DFT results

An In atom (neighbours O at 2.12, 2.16, 2.18 and 2.31 Å; nearest metal Ga at 3.01 Å; 2.99 Å from the defect) with the most spin in its sphere at an O vacancy holding one H (charge 0; as H on metal; the missing O was bonded to 3 In; nearest metals In at 2.3 Å, In at 2.3 Å, In at 3.0 Å, Zn at 3.2 Å and Ga at 3.2 Å) in low-density a-InGaZnO4 model with ρ = 4.75 g·cm⁻³ was studied in LAK on r2SCAN geometries (remark: a learned potential made the glass; this form is never the stable one in HSE06), where its net s spin on the atom (in its PAW sphere) equals 0.183 electrons, its net p spin on the atom (in its PAW sphere) equals 0.083 electrons and its net d spin on the atom (in its PAW sphere) equals -0.003 electrons.